Relaxed structures from a DFT study of interstitial C near the interface of SiO2 on the polar faces of 4H-SiC (model 3)

They can include metastable forms and reference structures, such as a clean host or a free molecule. Learned potentials proposed many of the starting structures, and made any amorphous part.

A periodic cell (C92H8O62Si119, charge -2), relaxed in r2SCAN:
281
Lattice="11.0972 0 0 -0.4268 11.089 0 -0.2774 0.1456 26.3739" pbc="T T T"
C 4.123 4.495 0.594
C 3.279 7.482 0.586
C 0.037 0.053 0.724
C 8.031 0.789 0.654
C 5.029 1.525 0.68
C 1.959 2.184 0.73
C 10.13 3.012 0.706
C 7.132 3.762 0.663
C 1.156 5.221 0.724
C 6.314 6.709 0.74
C 5.511 9.645 0.661
C 9.299 5.966 0.771
C 0.335 8.173 0.77
C 8.511 8.985 0.801
C 2.415 10.41 0.817
Si 3.716 2.75 1.224
Si 9.772 1.264 1.261
Si 6.736 2.026 1.3
Si 0.726 3.498 1.32
Si 8.85 4.242 1.306
Si 5.851 4.982 1.294
Si 2.866 5.737 1.259
Si 8.032 7.204 1.325
Si 5.017 7.941 1.294
Si 4.189 10.884 1.268
Si -0.103 6.456 1.352
Si 2.03 8.659 1.361
Si 10.23 9.446 1.391
Si 7.175 10.185 1.358
Si 1.625 0.544 1.6
C 3.724 2.758 3.144
C 9.731 1.276 3.18
C 6.729 2.02 3.182
C 0.748 3.497 3.207
C 8.857 4.235 3.193
C 5.862 4.98 3.175
C 2.886 5.729 3.16
C -0.096 6.46 3.229
C 8.019 7.217 3.204
C 5.013 7.942 3.181
C 2.04 8.668 3.241
C 7.167 10.165 3.223
C 4.17 10.887 3.177
C 10.178 9.427 3.261
C 1.615 0.543 3.385
Si 6.301 0.297 3.842
Si 8.441 2.509 3.829
Si 5.439 3.254 3.809
Si 2.46 3.999 3.817
Si 10.567 4.736 3.848
Si 7.582 5.476 3.824
Si 4.586 6.215 3.82
Si 6.728 8.432 3.837
Si 3.344 1.044 3.874
Si 0.313 1.791 3.894
Si 1.611 6.945 3.859
Si 9.727 7.698 3.866
Si 3.744 9.169 3.851
Si 0.767 9.889 3.933
Si 8.881 10.653 3.865
C 6.301 0.293 5.728
C 3.331 1.039 5.75
C 8.44 2.511 5.72
C 5.446 3.254 5.698
C 2.466 3.997 5.708
C 10.577 4.739 5.733
C 7.588 5.476 5.708
C 4.593 6.216 5.704
C 1.613 6.953 5.739
C 9.72 7.699 5.746
C 6.728 8.428 5.72
C 3.742 9.174 5.737
C 8.871 10.649 5.75
C 0.323 1.784 5.765
C 0.76 9.906 5.797
Si 5.877 4.984 6.334
Si 1.614 0.554 6.409
Si 9.717 1.286 6.384
Si 6.725 2.022 6.351
Si 3.744 2.766 6.359
Si 0.763 3.509 6.376
Si 8.87 4.244 6.355
Si 2.891 5.721 6.364
Si -0.096 6.469 6.377
Si 8.012 7.2 6.364
Si 5.022 7.937 6.359
Si 2.039 8.674 6.399
Si 10.146 9.416 6.411
Si 7.158 10.148 6.37
Si 4.172 10.893 6.387
C 6.722 2.018 8.223
C 3.737 2.76 8.221
C 0.768 3.505 8.247
C 8.882 4.248 8.226
C 5.882 4.984 8.197
C 2.888 5.724 8.234
C -0.095 6.483 8.248
C 8.016 7.202 8.239
C 5.021 7.936 8.227
C 7.158 10.14 8.246
C 1.612 0.558 8.296
C 9.722 1.282 8.251
C 2.03 8.684 8.268
C 10.148 9.421 8.292
C 4.163 10.89 8.261
Si 7.166 3.754 8.84
Si 4.176 4.474 8.849
Si 10.996 0.059 8.938
Si 8.011 0.783 8.863
Si 5.002 1.537 8.891
Si 2.051 2.292 8.935
Si 10.159 3.007 8.887
Si 1.166 5.236 8.884
Si 9.304 5.98 8.888
Si 6.306 6.708 8.866
Si 3.312 7.459 8.888
Si 0.335 8.194 8.946
Si 8.444 8.914 8.921
Si 5.445 9.654 8.892
Si 2.458 10.398 8.935
C 8.007 0.77 10.721
C 7.176 3.754 10.694
C 4.176 4.473 10.686
C 1.143 5.246 10.737
C 6.308 6.71 10.736
C 3.299 7.473 10.745
C -0.107 0.067 10.837
C 4.987 1.539 10.77
C 2.056 2.302 10.843
C 10.169 2.999 10.759
C 9.319 5.988 10.765
C 8.452 8.903 10.822
C 5.44 9.646 10.769
C 2.448 10.399 10.829
C 0.337 8.211 10.861
Si 6.723 2.023 11.289
Si 8.894 4.249 11.332
Si 5.862 4.976 11.319
Si 2.878 5.713 11.313
Si 9.674 1.3 11.421
Si 8.01 7.151 11.437
Si 5 7.901 11.402
Si 7.151 10.139 11.383
Si 4.166 10.89 11.415
Si 1.615 0.571 11.463
Si 3.761 2.828 11.531
Si 0.772 3.547 11.455
Si -0.069 6.48 11.481
Si 2.051 8.666 11.523
Si 10.147 9.437 11.514
C 3.078 5.437 12.982
C 6.736 1.982 13.092
C 5.898 4.945 13.122
C 8.94 4.258 13.154
C 7.135 10.109 13.247
C 1.609 0.597 13.344
C 9.623 1.302 13.324
C 0.74 3.542 13.346
C 7.998 7.107 13.35
C 4.996 7.855 13.273
C 4.182 10.862 13.301
C -0.078 6.507 13.397
C 3.822 2.76 13.545
C 2.061 8.701 13.487
C 10.138 9.463 13.464
Si 6.318 0.327 13.764
Si 6.709 8.345 13.829
Si 0.24 1.814 13.862
Si 8.305 2.65 13.855
Si 5.67 3.286 13.906
Si 10.553 4.773 13.914
Si 7.534 5.243 13.893
Si 4.566 6.063 13.895
Si 3.369 1.017 13.981
Si 9.674 7.682 13.999
Si 3.846 9.124 13.993
Si 8.773 10.672 13.98
Si 0.785 9.995 14.062
Si 2.43 3.978 14.185
Si 1.519 7.072 14.333
C 2.733 5.774 14.454
C 7.2 3.697 15.12
O 6.427 0.551 15.387
O -0.03 1.768 15.468
O 5.284 5.979 15.467
H 9.62 7.665 15.479
O 6.752 8.373 15.458
O 3.381 0.76 15.608
O 10.305 4.862 15.56
O 4.228 9.111 15.637
O 8.457 10.721 15.622
O 0.923 10.228 15.712
O 2.009 3.351 15.786
O 1.241 7.528 15.939
H 7.211 3.693 16.205
Si 7.108 11.126 16.438
Si 5.589 8.774 16.503
Si 0.899 2.49 16.575
Si 1.893 11.174 16.618
Si 4.802 6.121 16.982
Si 10.592 4.822 17.141
O 3.224 6.127 17.212
Si 1.786 6.809 17.277
O 6.311 9.995 17.308
O 1.534 1.265 17.421
O 7.892 1.23 17.463
O -0.131 3.3 17.548
O 5.344 7.561 17.544
O 0.767 5.64 17.658
O 2.651 10.429 17.838
O 5.389 4.893 17.86
O 9.391 5.516 18.01
O 1.82 7.74 18.615
Si 7.561 1.683 18.948
O 6.969 3.184 19.016
Si 5.649 4.102 19.218
Si 2.529 10.487 19.442
Si 9.605 6.239 19.451
O 10.455 7.635 19.506
O 6.509 0.677 19.693
O 4.412 3.146 19.652
O 8.948 1.645 19.794
Si 0.858 8.186 19.825
O 1.117 9.798 19.921
O 8.129 6.606 19.99
O 3.801 9.602 19.951
O 3.025 0.901 20.077
O 10.38 5.138 20.383
O 5.926 5.174 20.406
O 5.847 7.837 20.538
Si 3.808 2.141 20.771
Si 6.737 6.514 20.791
Si 4.745 8.905 21.053
Si 6.253 0.574 21.298
O 1.253 7.618 21.306
Si 9.01 1.69 21.396
O 4.992 1.504 21.684
O 2.896 3.012 21.785
Si 10.33 4.47 21.845
O 5.566 10.129 21.759
O 9.368 3.176 21.886
O 10.106 0.66 21.986
O 7.574 1.203 21.998
O 2.756 5.678 22.11
O 3.772 8.104 22.063
Si 2.43 7.254 22.345
O 7.11 6.384 22.371
O 0.669 4.101 22.465
Si 2.272 4.226 22.639
O 9.649 5.553 22.814
O 8.744 9.634 23.241
Si 8.25 5.999 23.434
Si 9.498 11.059 23.427
O 2.003 7.57 23.914
O -0.127 11.027 24.092
O 2.694 4.181 24.22
O 8.663 7.283 24.307
Si 8.057 8.746 24.409
O 9.028 0.827 24.452
O 7.749 4.922 24.501
O 6.45 8.624 24.502
O 7.151 2.433 24.648
O 5.269 4.11 24.598
O 3.962 9.102 24.681
O 5.955 11.107 24.654
O 4.09 6.397 24.751
Si 3.915 4.815 25.107
Si 3.18 7.72 25.068
Si 7.592 0.992 25.18
Si 6.75 3.872 25.191
Si 5.385 9.675 25.184
Si 0.821 0.393 25.546
O 1.363 1.967 25.68
O 8.537 9.448 25.774
O 1.746 10.549 25.764
H 4.76 1.654 25.955
H 9.885 3.18 25.982
H 0.829 5.363 25.999
H 6.052 6.852 26.019
H 0.059 8.331 26.046
H 9.059 6.124 26.057

A periodic cell (C92H8O62Si119, charge -1, net moment 1 μB), relaxed in r2SCAN:
281
Lattice="11.0972 0 0 -0.4268 11.089 0 -0.2774 0.1456 26.3739" pbc="T T T"
C 4.127 4.492 0.59
C 3.277 7.481 0.574
C 0.038 0.05 0.724
C 8.032 0.785 0.652
C 5.031 1.522 0.677
C 1.96 2.181 0.728
C 10.13 3.008 0.707
C 7.136 3.759 0.661
C 1.156 5.218 0.722
C 6.315 6.705 0.738
C 5.512 9.641 0.657
C 9.3 5.961 0.775
C 0.333 8.169 0.768
C 8.51 8.984 0.801
C 2.416 10.406 0.816
Si 3.717 2.747 1.216
Si 2.867 5.735 1.249
Si 9.772 1.26 1.257
Si 6.738 2.023 1.294
Si 0.727 3.494 1.315
Si 8.851 4.237 1.306
Si 5.853 4.978 1.29
Si -0.103 6.452 1.349
Si 8.031 7.201 1.321
Si 5.016 7.937 1.284
Si 4.19 10.881 1.262
Si 2.029 8.655 1.354
Si 10.23 9.443 1.387
Si 7.174 10.183 1.355
Si 1.626 0.541 1.597
C 3.723 2.755 3.142
C 9.729 1.271 3.179
C 6.728 2.016 3.18
C 0.746 3.493 3.205
C 8.855 4.231 3.196
C 5.861 4.976 3.174
C 2.885 5.726 3.155
C -0.098 6.455 3.229
C 8.018 7.213 3.204
C 5.011 7.937 3.176
C 2.039 8.663 3.238
C 7.165 10.161 3.223
C 4.17 10.883 3.175
C 10.176 9.423 3.261
C 1.614 0.539 3.384
Si 6.3 0.294 3.836
Si 8.439 2.504 3.825
Si 5.437 3.25 3.803
Si 2.458 3.995 3.808
Si 10.565 4.731 3.844
Si 7.58 5.472 3.82
Si 4.585 6.211 3.812
Si 6.727 8.429 3.83
Si 3.743 9.165 3.842
Si 3.343 1.04 3.867
Si 0.311 1.786 3.888
Si 1.61 6.94 3.852
Si 9.725 7.693 3.861
Si 0.765 9.884 3.926
Si 8.879 10.649 3.861
C 6.299 0.289 5.727
C 3.327 1.034 5.748
C 8.436 2.507 5.722
C 5.442 3.25 5.698
C 2.462 3.992 5.705
C 10.572 4.734 5.734
C 7.583 5.472 5.712
C 4.59 6.212 5.702
C 1.61 6.947 5.738
C 9.717 7.693 5.747
C 6.727 8.425 5.717
C 3.74 9.169 5.733
C 0.319 1.778 5.762
C 0.756 9.9 5.793
C 8.868 10.644 5.751
Si 6.722 2.018 6.345
Si 3.739 2.761 6.349
Si 5.871 4.98 6.329
Si 5.022 7.934 6.347
Si 1.609 0.547 6.398
Si 9.713 1.281 6.379
Si 0.757 3.502 6.365
Si 8.866 4.238 6.352
Si 2.888 5.715 6.352
Si -0.1 6.464 6.37
Si 8.008 7.196 6.359
Si 2.035 8.67 6.388
Si 10.142 9.41 6.406
Si 7.156 10.143 6.364
Si 4.17 10.887 6.377
C 6.717 2.016 8.224
C 3.728 2.754 8.219
C 0.759 3.496 8.241
C 8.874 4.242 8.231
C 5.872 4.981 8.204
C 2.883 5.719 8.232
C -0.1 6.476 8.248
C 8.011 7.197 8.241
C 5.024 7.934 8.219
C 7.156 10.136 8.249
C 1.603 0.549 8.29
C 9.717 1.277 8.253
C 2.025 8.68 8.262
C 10.144 9.412 8.295
C 4.16 10.883 8.257
Si 7.157 3.751 8.837
Si 4.167 4.466 8.839
Si 10.988 0.05 8.933
Si 8.006 0.779 8.859
Si 4.997 1.529 8.874
Si 2.038 2.279 8.918
Si 10.152 3.001 8.882
Si 1.157 5.224 8.865
Si 9.298 5.976 8.885
Si 6.302 6.706 8.862
Si 3.317 7.463 8.86
Si 0.333 8.186 8.945
Si 8.441 8.908 8.921
Si 5.443 9.65 8.886
Si 2.453 10.394 8.923
C 7.998 0.77 10.723
C 7.158 3.757 10.7
C 4.163 4.454 10.7
C 1.143 5.223 10.726
C 6.305 6.706 10.743
C 3.316 7.477 10.717
C 4.981 1.53 10.758
C 2.039 2.283 10.832
C 10.16 2.995 10.766
C 9.315 5.983 10.768
C 8.448 8.898 10.831
C 5.437 9.641 10.775
C 2.444 10.393 10.819
C 10.55 11.144 10.839
C 0.339 8.197 10.87
Si 2.884 5.721 11.223
Si 6.713 2.021 11.279
Si 8.882 4.248 11.324
Si 5.848 4.98 11.314
Si 9.664 1.293 11.421
Si 0.763 3.529 11.448
Si 8.009 7.15 11.444
Si 5.003 7.9 11.405
Si 7.148 10.138 11.384
Si 4.159 10.883 11.403
Si 1.599 0.551 11.454
Si 3.743 2.786 11.485
Si -0.07 6.464 11.485
Si 2.058 8.662 11.52
Si 10.145 9.424 11.522
C 2.656 5.978 12.911
C 6.706 1.999 13.084
C 8.899 4.257 13.149
C 5.803 4.971 13.134
C 1.583 0.586 13.338
C 9.603 1.305 13.331
C 4.994 7.862 13.299
C 7.13 10.122 13.252
C 4.178 10.88 13.293
C 0.74 3.537 13.363
C -0.102 6.481 13.403
C 7.986 7.109 13.372
C 3.773 2.77 13.492
C 2.072 8.74 13.474
C 10.133 9.451 13.482
Si 6.311 0.34 13.765
Si 3.336 1.007 13.947
Si 0.221 1.796 13.862
Si 8.274 2.651 13.854
Si 5.628 3.284 13.902
Si 10.516 4.768 13.92
Si 7.504 5.255 13.888
Si 6.715 8.372 13.853
Si 9.682 7.668 14.03
Si 3.832 9.157 13.994
Si 8.769 10.671 13.992
Si 4.674 6.123 14.055
Si 1.617 6.996 14.125
Si 0.786 9.979 14.079
Si 2.396 3.838 14.307
C 2.909 5.605 14.32
C 7.156 3.71 15.11
O 6.429 0.584 15.382
O -0.017 1.771 15.473
H 9.627 7.652 15.51
O 6.731 8.412 15.482
O 3.354 0.808 15.582
O 10.258 4.81 15.561
O 5.362 6.057 15.571
O 4.214 9.148 15.636
O 8.451 10.739 15.631
O 0.943 10.216 15.728
O 1.346 7.442 15.776
O 2.004 3.361 15.863
H 7.17 3.721 16.195
Si 7.107 11.169 16.446
Si 5.567 8.834 16.526
Si 0.867 2.464 16.624
Si 1.914 11.175 16.619
Si 10.576 4.822 17.14
Si 4.826 6.179 17.082
O 3.242 6.088 17.162
Si 1.803 6.798 17.175
O 6.294 10.053 17.317
O 1.532 1.247 17.437
O 7.901 1.277 17.458
O -0.146 3.3 17.572
O 0.777 5.638 17.573
O 5.294 7.651 17.598
O 2.724 10.463 17.819
O 5.433 4.971 17.95
O 9.399 5.525 18.018
O 1.814 7.764 18.488
Si 7.584 1.708 18.959
O 7.001 3.212 19.029
Si 5.688 4.122 19.283
Si 2.579 10.492 19.428
Si 9.631 6.245 19.463
O 10.491 7.633 19.48
O 6.525 0.703 19.69
O 4.443 3.163 19.672
O 8.975 1.653 19.792
Si 0.905 8.181 19.756
O 3.838 9.591 19.933
O 1.161 9.793 19.866
O 8.161 6.606 20.014
O 3.065 0.904 20.064
O 10.415 5.139 20.377
O 5.972 5.168 20.486
O 5.885 7.839 20.526
Si 3.832 2.142 20.781
Si 6.775 6.528 20.829
Si 4.783 8.906 21.046
O 1.338 7.597 21.218
Si 6.277 0.584 21.299
Si 9.037 1.696 21.398
O 5.014 1.505 21.694
O 5.598 10.136 21.745
O 2.902 3 21.784
Si 10.355 4.479 21.846
O 9.397 3.183 21.883
O 10.12 0.655 21.985
O 7.596 1.219 21.994
O 2.796 5.667 22.1
O 3.819 8.098 22.055
Si 2.472 7.246 22.312
O 7.141 6.435 22.408
O 0.691 4.116 22.47
Si 2.294 4.224 22.638
O 9.67 5.572 22.799
O 8.748 9.627 23.242
Si 9.504 11.052 23.425
Si 8.284 6.009 23.455
O 2.019 7.573 23.872
O -0.122 11.018 24.092
O 2.713 4.174 24.219
O 8.694 7.283 24.343
O 9.034 0.827 24.447
Si 8.066 8.742 24.416
O 7.786 4.907 24.497
O 6.459 8.611 24.506
O 7.148 2.426 24.648
O 5.291 4.131 24.592
O 5.965 11.098 24.647
O 4.092 6.399 24.747
O 3.967 9.103 24.672
Si 3.179 7.723 25.049
Si 3.929 4.817 25.102
Si 7.597 0.986 25.175
Si 6.767 3.873 25.186
Si 5.392 9.668 25.177
Si 0.824 0.388 25.544
O 1.364 1.962 25.68
O 8.533 9.461 25.777
O 1.748 10.544 25.764
H 4.762 1.651 25.952
H 9.883 3.177 25.982
H 0.825 5.359 25.997
H 6.054 6.848 26.017
H 0.054 8.326 26.044
H 9.061 6.119 26.062

A periodic cell (C92H8O62Si119, charge -1, net moment 1 μB), relaxed in r2SCAN:
281
Lattice="11.0972 0 0 -0.4268 11.089 0 -0.2774 0.1456 26.3739" pbc="T T T"
C 4.125 4.504 0.593
C 3.273 7.494 0.579
C 0.037 0.064 0.737
C 8.032 0.798 0.662
C 5.03 1.536 0.689
C 1.959 2.195 0.741
C 10.13 3.023 0.719
C 7.139 3.774 0.671
C 1.155 5.231 0.733
C 6.313 6.718 0.748
C 5.508 9.654 0.665
C 9.299 5.978 0.782
C 0.333 8.185 0.78
C 8.509 8.992 0.81
C 2.415 10.421 0.83
Si 3.717 2.762 1.228
Si 9.772 1.275 1.268
Si 6.739 2.037 1.304
Si 0.727 3.509 1.329
Si 8.852 4.254 1.317
Si 5.852 4.991 1.297
Si 2.867 5.748 1.257
Si 8.03 7.214 1.336
Si 5.012 7.95 1.293
Si 4.189 10.895 1.275
Si -0.103 6.468 1.36
Si 2.029 8.669 1.366
Si 10.229 9.457 1.398
Si 7.174 10.194 1.362
Si 1.625 0.555 1.611
C 9.731 1.289 3.19
C 6.729 2.034 3.19
C 3.724 2.772 3.155
C 0.749 3.511 3.219
C 8.857 4.249 3.207
C 5.861 4.991 3.184
C 2.887 5.741 3.167
C -0.095 6.472 3.241
C 8.018 7.228 3.218
C 5.011 7.953 3.187
C 7.166 10.176 3.23
C 4.17 10.901 3.188
C 2.041 8.679 3.25
C 10.177 9.439 3.272
C 1.616 0.556 3.398
Si 6.302 0.311 3.845
Si 8.441 2.522 3.834
Si 5.438 3.267 3.817
Si 2.461 4.013 3.824
Si 7.578 5.487 3.833
Si 4.586 6.227 3.826
Si 6.725 8.445 3.842
Si 3.345 1.06 3.881
Si 0.313 1.806 3.902
Si 10.568 4.748 3.857
Si 1.613 6.956 3.865
Si 9.727 7.709 3.873
Si 3.745 9.182 3.856
Si 0.768 9.9 3.939
Si 8.881 10.666 3.868
C 6.303 0.309 5.735
C 8.438 2.525 5.73
C 5.445 3.269 5.714
C 2.467 4.013 5.725
C 10.576 4.752 5.746
C 7.581 5.489 5.725
C 4.592 6.231 5.719
C 6.726 8.444 5.73
C 3.744 9.19 5.747
C 3.332 1.058 5.765
C 0.324 1.802 5.778
C 1.616 6.965 5.754
C 9.722 7.711 5.758
C 0.763 9.918 5.808
C 8.872 10.664 5.756
Si 1.615 0.569 6.411
Si 9.717 1.301 6.387
Si 6.725 2.036 6.357
Si 3.745 2.785 6.374
Si 0.763 3.527 6.387
Si 8.867 4.256 6.358
Si 5.869 4.997 6.351
Si 2.893 5.734 6.375
Si -0.093 6.481 6.384
Si 8.009 7.215 6.365
Si 5.02 7.952 6.367
Si 2.043 8.687 6.405
Si 10.146 9.432 6.411
Si 7.159 10.165 6.37
Si 4.174 10.91 6.389
C 6.723 2.034 8.236
C 8.876 4.262 8.233
C 5.866 4.996 8.232
C 8.013 7.219 8.241
C 5.019 7.952 8.246
C 1.612 0.574 8.301
C 9.723 1.302 8.258
C 3.738 2.782 8.251
C 0.77 3.529 8.269
C 2.892 5.738 8.259
C -0.09 6.495 8.264
C 2.037 8.697 8.283
C 10.147 9.439 8.295
C 7.161 10.16 8.252
C 4.166 10.91 8.269
Si 7.162 3.768 8.846
Si 10.995 0.078 8.938
Si 8.016 0.802 8.87
Si 5.006 1.554 8.9
Si 2.049 2.303 8.942
Si 10.157 3.027 8.887
Si 4.158 4.493 8.899
Si 1.18 5.26 8.905
Si 9.298 5.996 8.877
Si 6.308 6.723 8.87
Si 3.312 7.465 8.907
Si 0.334 8.216 8.942
Si 8.444 8.932 8.918
Si 5.45 9.676 8.888
Si 2.461 10.418 8.931
C 8.019 0.793 10.736
C 7.168 3.769 10.705
C 9.308 6.005 10.748
C 6.31 6.721 10.744
C -0.107 0.089 10.84
C 4.996 1.554 10.792
C 10.166 3.028 10.765
C 4.144 4.489 10.787
C 1.17 5.28 10.784
C 3.305 7.474 10.788
C 0.335 8.236 10.849
C 8.451 8.922 10.822
C 5.45 9.672 10.767
C 2.455 10.423 10.822
C 2.049 2.314 10.854
Si 6.735 2.038 11.307
Si 8.887 4.275 11.329
Si 5.87 4.986 11.326
Si 9.689 1.33 11.435
Si 0.761 3.572 11.442
Si 2.874 5.75 11.416
Si 8.014 7.174 11.433
Si 5.019 7.937 11.381
Si 7.162 10.163 11.388
Si 4.171 10.901 11.416
Si 1.612 0.581 11.465
Si -0.105 6.512 11.454
Si 2.047 8.703 11.512
Si 10.146 9.46 11.505
Si 3.75 2.792 11.558
C 6.768 2.002 13.111
C 8.908 4.299 13.144
C 5.849 4.967 13.144
C 5.014 7.882 13.244
C 1.619 0.604 13.349
C 0.766 3.698 13.32
C 2.822 5.755 13.267
C -0.141 6.555 13.337
C 7.156 10.14 13.258
C 4.204 10.848 13.3
C 9.679 1.373 13.35
C 7.998 7.134 13.351
C 2.053 8.709 13.44
C 10.135 9.495 13.449
C 3.892 2.672 13.592
Si 6.332 0.344 13.775
Si 4.594 6.132 13.82
Si 6.724 8.375 13.831
Si 0.326 1.903 13.861
Si 8.329 2.692 13.862
Si 10.539 4.835 13.914
Si 7.53 5.282 13.888
Si 3.372 0.946 13.981
Si 5.694 3.278 13.95
C 1.838 4.73 14.035
Si 1.582 6.885 14.046
Si 9.679 7.729 13.988
Si 3.827 9.129 13.967
Si 0.789 9.968 14.042
Si 8.803 10.72 13.985
Si 2.991 3.717 14.937
C 7.208 3.742 15.132
O 6.427 0.566 15.399
O 4.871 6.095 15.447
O 0.082 1.856 15.466
O 10.217 4.803 15.549
H 9.671 7.693 15.473
O 6.715 8.306 15.46
O 3.296 0.71 15.613
O 4.217 9.121 15.605
O 8.464 10.729 15.623
O 1.728 7.196 15.689
O 0.925 10.081 15.707
H 7.223 3.736 16.217
O 2.221 3.125 16.276
Si 7.109 11.12 16.444
Si 5.554 8.762 16.491
Si 1.856 11.049 16.631
Si 0.878 2.355 16.764
Si 4.746 6.087 17.045
Si 10.531 4.777 17.125
Si 1.853 6.683 17.209
O 6.304 9.972 17.283
O 1.354 1.003 17.498
O 7.916 1.213 17.467
O 0.697 5.651 17.541
O 3.222 5.886 17.472
O 5.263 7.553 17.534
O -0.163 3.269 17.606
O 5.539 4.879 17.765
O 2.74 10.396 17.812
O 9.362 5.474 18.023
O 1.779 7.777 18.409
Si 7.606 1.673 18.957
O 7.031 3.181 19.015
Si 5.713 4.105 19.169
Si 9.633 6.225 19.448
Si 2.589 10.477 19.418
O 10.498 7.612 19.455
O 4.459 3.159 19.586
O 6.546 0.671 19.689
Si 0.909 8.169 19.72
O 8.995 1.629 19.795
O 3.847 9.586 19.942
O 1.171 9.777 19.854
O 3.082 0.905 20.021
O 8.177 6.614 20.016
O 5.942 5.209 20.332
O 10.431 5.131 20.365
O 5.912 7.862 20.541
Si 3.849 2.159 20.718
Si 6.771 6.517 20.79
Si 4.796 8.914 21.059
O 1.369 7.578 21.172
Si 6.282 0.592 21.296
Si 9.046 1.694 21.4
O 5.024 1.537 21.649
O 2.918 3.025 21.718
Si 10.37 4.478 21.837
O 5.588 10.153 21.766
O 9.41 3.183 21.875
O 10.124 0.656 22
O 7.599 1.23 21.993
O 2.814 5.672 22.099
O 3.832 8.1 22.062
Si 2.481 7.249 22.3
O 7.111 6.329 22.37
O 0.708 4.116 22.459
Si 2.314 4.223 22.615
O 9.675 5.572 22.783
O 8.739 9.638 23.251
Si 8.274 5.983 23.427
Si 9.5 11.058 23.441
O 2.014 7.587 23.856
O -0.127 11.024 24.11
O 2.74 4.155 24.195
O 8.656 7.279 24.296
Si 8.052 8.742 24.413
O 9.028 0.836 24.459
O 7.817 4.892 24.501
O 6.445 8.621 24.51
O 5.308 4.166 24.597
O 7.132 2.43 24.659
O 4.073 6.408 24.748
O 3.956 9.116 24.678
O 5.96 11.106 24.658
Si 3.165 7.735 25.046
Si 3.929 4.824 25.099
Si 7.591 0.995 25.186
Si 6.776 3.884 25.195
Si 5.382 9.679 25.186
Si 0.822 0.401 25.558
O 1.362 1.976 25.692
O 8.537 9.44 25.78
O 1.747 10.559 25.777
H 4.761 1.666 25.964
H 9.886 3.194 25.994
H 0.823 5.372 26.008
H 6.053 6.862 26.027
H 9.058 6.136 26.068
H 0.056 8.342 26.056
